Simulation summary

Calculations on SbAlNAs (P3m1) with PBE (remark: doubtful) yield a density of states within about 0.4 eV of the Fermi level of 0.139 states/eV per atom. With GW (G₀W₀@PBE), we obtain for Sn2TeS3 (C2) a calculated band gap of 2.5 eV.